Calculated properties

Calculations on an As-on-N substitution neighboring a B-on-Ga substitution in hexagonal GaN (charge 0, Cs symmetry, local vibrational mode: the 2nd highest of 5) with r²SCAN (remark: may lie within the host's longitudinal optical band) yield a fractional contribution of the defect's boron atom to the kinetic energy of the mode of 0.34, a fractional contribution to the kinetic energy of the mode from one nitrogen atom located 1.65 Å from the defect boron of 0.17, a mode kinetic energy fraction on N at 1.63 Å from the defect B atom (higher value of 2 such neighbors) of 0.07, a fraction of the mode's kinetic energy on an N atom 1.63 Å from the defect's B (smaller fraction of 2 such atoms) of 0.07 and an angle between the c axis and the displacement of the defect B atom of 87 deg.